compound; symmetry; system; method; remark; specific surface energy [J/m^2]
Mg5Pt6Al; Immm; (001) surface, 6.2 Å film; r2SCAN+SOC; doubtful: it includes the strain energy of another functional's geometry; 1.5
monoclinic Ta-Au compound TaAu₅; C2/m; (100) surface plane, t_film = 11.9 Å; GGA-PBEsol; -; 1.1
tetragonal hafnium iron germanide HfFeGe; I4/mmm; (001) surface plane, t_film = 19.7 Å; BEEF-vdW; doubtful: it includes the strain energy of another functional's geometry; 1.8
monoclinic Au-Ag-In compound Au₅Ag₂In₃; C2/c; (001) surface plane, t_film = 5.2 Å; r2SCAN+SOC; doubtful: it includes the strain energy of another functional's geometry; 0.7
tetragonal Mg-Hf-Zr compound MgHf₂Zr; P4mm; (110) surface plane, t_film = 10.9 Å; r²SCAN; -; 1.7
hexagonal Mg-Ir-Pd-In compound Mg₃Ir₂PdIn₃; P-62m; (10-10) surface plane, t_film = 13.3 Å; PET-OMat-S (machine-learned potential); -; 1.1
SrS3; Aea2; (010) surface, 12.1 Å film; optB88-vdW; doubtful: it includes the strain energy of another functional's geometry; 0.5
orthorhombic scandium silicide Sc₂Si₃; Fdd2; (100) surface plane, t_film = 4.5 Å; SevenNet-0 (machine-learned potential); -; 1.1
Ba4PBiO; I4mm; (100) surface, 5.1 Å film; r2SCAN+rVV10; doubtful: it includes the strain energy of another functional's geometry; 0.5
orthorhombic scandium nickel arsenide Sc₂NiAs; Amm2; (010) surface plane, t_film = 5.5 Å; MACE-MPA-0 (machine-learned potential); -; 1.4
Sc3Pt2In; P4/mmm; (101) surface, 6.3 Å film; PET-OMat-S (machine-learned potential); -; 1.3
monoclinic potassium mercury chloride K₂HgCl₄; C2/m; (010) surface plane, t_film = 8.3 Å; HSE; -; 0.1
tetragonal Au-Ag-Al compound Au₅Ag₄Al; P4/mmm; (110) surface plane, t_film = 8.3 Å; HSE; doubtful: it includes the strain energy of another functional's geometry; 0.9
orthorhombic Hf₃SiC; Cmcm; (110) surface plane, t_film = 6.5 Å; BEEF-vdW; doubtful: it includes the strain energy of another functional's geometry; 2.5
orthorhombic La-Zn-Ga compound LaZn₅Ga₂; Immm; (100) surface plane, t_film = 10.1 Å; GGA-PBEsol; -; 1.1
cubic Hf-Ti-Mo-Co compound HfTiMoCo; F-43m; (110) surface plane, t_film = 4.4 Å; MS-B86bl; doubtful: it includes the strain energy of another functional's geometry; 2.2
orthorhombic Ag₃BrI₂; Imm2; (100) surface plane, t_film = 11.3 Å; r²SCAN; -; 0.1
cubic zirconium trialuminide; -; (111) surface plane, t_film = 7.1 Å; EAM (force field); -; 1.0
cubic Rh-In-Bi compound RhInBi; F-43m; (110) surface plane, t_film = 16.0 Å; r²SCAN; -; 0.8
rhombohedral indium bismuth telluride InBiTe₂; R-3m; (11-20) surface plane, t_film = 6.7 Å; HSE; doubtful: it includes the strain energy of another functional's geometry; 0.4
tetragonal Cr-Co compound Cr₂Co; I4/mmm; (001) surface plane, t_film = 11.1 Å; GGA-PBEsol; -; 3.7
VCr5; Cmmm; (010) surface, 12.0 Å film; r2SCAN+rVV10; -; 3.9
triclinic lithium thallium manganese bromide Li₂TlMnBr₆; P-1; (100) surface plane, t_film = 15.6 Å; LDA; doubtful: it includes the strain energy of another functional's geometry; 0.3
LaCu2P2; I4/mmm; (100) surface, 3.9 Å film; r²SCAN; -; 1.0
orthorhombic MoCS; Cmc2₁; (010) surface plane, t_film = 10.1 Å; GGA-PBEsol; -; 0.0
rhombohedral InGa₃PAs₃; R3m; (11-20) surface plane, t_film = 8.1 Å; r²SCAN; -; 0.6
hexagonal Ta-Rh compound TaRh₃; P6₃/mmc; (0001) surface plane, t_film = 4.4 Å; HISS; doubtful: it includes the strain energy of another functional's geometry; 2.5
tetragonal In₂GeS; I-42d; (110) surface plane, t_film = 6.3 Å; r²SCAN; -; 0.5
triclinic CsTiSeS₂; P-1; (100) surface plane, t_film = 16.1 Å; GAM; doubtful: it includes the strain energy of another functional's geometry; 0.2
orthorhombic zinc zirconium germanide Zn₂ZrGe₂; Cmcm; (110) surface plane, t_film = 11.2 Å; HSE; doubtful: it includes the strain energy of another functional's geometry; 1.4
tetragonal neptunium osmium silicide NpOs₂Si₂; I4/mmm; (100) surface plane, t_film = 4.1 Å; r²SCAN; doubtful; 2.4
trigonal Mn-Fe-Pd-Ni compound MnFePdNi; P3m1; (11-20) surface plane, t_film = 5.1 Å; GGA-PBEsol; -; 2.2